Calculated properties

LAK on r2SCAN geometries gives InSb (F-43m) with Te on 6.25% of the Sb sites (9.0×10²⁰ cm⁻³) (periodic array of neutral dopants, at the undoped r2SCAN+rVV10 lattice, no spin-orbit coupling) (remark: the same calculation in HSE06 missed its lab check) a calculated Eg(charged) − Eg(neutral) for the undoped host with as many extra electrons in jellium of -0.010 eV. HSE06 ΔSCF on r2SCAN geometries predicts that a Ga atom (neighbours O at 1.87, 1.87, 1.94, 1.99 and 2.07 Å; nearest metal In at 3.20 Å) in amorphous In-Ga oxide (In:Ga = 3:1) (defect-free, quenched sample 5) (remark: not checked against measurements; a learned potential made the glass) has a Ga 2p core-level binding energy shift relative to the Ga average in the defect-free film of 0.22 eV. r2SCAN+rVV10//rev-vdW-DF2 predicts that the reaction Al(Cp)* → Al* + (Cp)* on Al/Ru-terminated RuAl(110) (remark: the same calculation in rev-vdW-DF2 missed its lab check; the slab's lower magnetic state isn't used) has a transition-state energy relative to the gas-phase reactant of -3.01 eV. harmonic transition-state theory on rev-vdW-DF2 gives the reaction Ir(cyclo[C(CH2CH2)CHCHCHCH])(cod)* → Ir(cod)* + cyclo[C(CH2CH2)CHCHCHCH]* on Ir(100) (cod: 1,5-cyclooctadiene) (remark: this method missed its lab check on barriers; close to its periodic image, so may depend on the cell's size; the barrier may be far too high, as the path may not begin at the reactant's lowest pose; no saddle, as the path falls straight to the products) a base-10 logarithm of the per-site reverse rate constant in s⁻¹ at 300 °C and unit coverages of -2.4. RPBE//rev-vdW-DF2 gives NH3 adsorbed on Ru/Si-terminated CsCl-type RuSi(110) precovered with 6.2 N per nm² (0.97 nm² cell) (remark: the same calculation in rev-vdW-DF2 missed its lab check on clean surfaces; the surface itself rearranges) an E_ads (negative if bound) of -0.79 eV and a weakening of adsorption relative to the clean surface (positive if weaker) of -0.28 eV. ωB97M-V/SMD//B3LYP-D4 with 12 explicit outer waters plus a DLPNO-CCSD(T) correction found without them gives [Au(C6H5N3)(H2O)3]3+ = [Au(C6H5N3)(OH)(H2O)2]2+ + H+ (aqueous) (ligand, in any protonation state: benzotriazole) (remark: the same calculation in ωB97M-V/SMD missed its lab check; the method's mean absolute error on like measurements is 1.9 log units) a −log Ka at 25 °C of -6.7. r2SCAN+rVV10 predicts that the reaction O-H* + MoCl5 → O-MoCl4* + HCl (first ligand exchange) on hydroxylated monoclinic HfO2(-111) with 2.3 terminal and 2.3 bridging OH/nm² (cell cross-section 1.31 nm² parallel to the surface) has a d(H–Cl) at the TS (bond formed) of 1.48 Å, a d(Mo–O) at the TS (bond formed) of 2.19 Å, a transition-state interatomic distance of the O–H bond broken in the reaction of 1.25 Å, a transition-state interatomic distance of the Mo–Cl bond broken in the reaction of 2.92 Å and a lower bound on ν‡ (imaginary mode, absolute value) of 686 1/cm. rev-vdW-DF2 predicts that the band of the Si-O stretch of OH bonded to Si (mixed with the motion of the slab's own bonds; one mode per cell) at the reacting site after the step O-HfCl3* + H2Se → O-HfCl2(SeH)* + HCl (earlier: HfCl4 binds at O-H and loses Cl as HCl) on α-cristobalite SiO2(101) with 4.9 single silanols per nm² (1.6 nm² cell) (remark: not checked against measurements; the product may have lower forms) has an IR intensity per cell from the dynamic dipole normal to the surface of 45 km/mol. HISS + transition-state theory with a kT/h prefactor predicts that an O vacancy near the interface of orthorhombic HfO2(100) on amorphous SiO2 (0.6 Å into the amorphous SiO2 from interface 1, total charge +1, reaction: H in the O vacancy → the vacancy + H on a nearby anion) (remark: one path at one site in one model; not checked against measurements) has a lg(kf/s⁻¹), ZPE-corrected, at 125 °C of -19.0, a lg(kf/s⁻¹), ZPE-corrected, at 400 °C of -5.7, a log10(k_reverse [s⁻¹]) at 125 °C, incl. ZPE of 7.1 and a log10(k_reverse [s⁻¹]) at 400 °C, incl. ZPE of 9.7. r2SCAN ΔSCF gives a Hf atom (bonded to 2 N at 2.01 to 2.15 Å and 4 O at 2.08 to 2.25 Å; bonded to the added N; 2.2 Å into the amorphous HfO2 from the electrode's outer plane) at N on O's site (2.4 Å into the amorphous HfO2 from the electrode's outer plane) in a stack of amorphous HfO2 between TiN(001) electrodes (remark: atoms' shifts narrowly missed their lab check; one small model of the interface; the stack has a lower, rebuilt form; includes a wider rearrangement of the stack; a final state screened by an electron from the metal, up to 1 eV under the poorly screened one; the oxide's binding energies are probably too high) a shift in Hf 4f core-electron binding energy (CEBE) on going from HfF4 gas (vacuum-level zero) to the solid (Fermi-level zero) of -9.59 eV. PBEsol predicts that the band of the antisymmetric Si-N stretch of N bonded to Hf and two Si (one mode per cell) at the reacting site after the step N-HfCl3* + N2H4 → N-HfCl2(NHNH2)* + HCl (earlier: HfCl4 binds at N-H and loses Cl as HCl) on β-Si3N4(0001) with 6.0 NH2 and 6.0 NH per nm² (1.5 nm² cell) (remark: not checked against measurements; the product may have lower forms) has an IR intensity per cell from the dynamic dipole normal to the surface of 48 km/mol. r2SCAN predicts that an O atom (bonded to 1 Ga and 2 Zn; 2.82 Å from the defect) at an O vacancy holding one H (charge +1; as H on metal; the missing O was bonded to 1 Ga and 2 Zn; nearest metals Ga at 1.8 Å, Zn at 1.9 Å, Zn at 2.4 Å, Zn at 3.3 Å and Zn at 3.4 Å) in amorphous Ga-Zn oxide (Ga:Zn = 1:2) (remark: not checked against measurements; a learned potential made the glass; without the cell's charged background, about 0.2 eV higher per unit of positive charge; with the core hole its sign may differ) has an initial-state contribution to the O 1s binding energy shift from the average over O atoms in the defect-free film of 0.09 eV and an O 1s BE shift (initial state only, same atom, defective minus pristine) of 0.29 eV.